According to r2SCAN, Reuss's bound at 300 K, intermetallic MgAu3Al5 in #44 has a bulk modulus (Reuss bound) at room temperature calculated with r²SCAN of 100.2 GPa. According to r2SCAN, Reuss's bound at 300 K, intermetallic HfTiWAu in #129 has a bulk modulus (Reuss bound) at room temperature calculated with r²SCAN of 161.1 GPa. At the r2SCAN, Reuss's bound at 300 K level, behierite (TaBO4) shows a bulk modulus (Reuss bound) at room temperature calculated with r²SCAN of 284.4 GPa. According to r2SCAN, Reuss's bound at 300 K, Lu3InC in Pm-3m has a bulk modulus (Reuss bound) at room temperature calculated with r²SCAN of 90.9 GPa.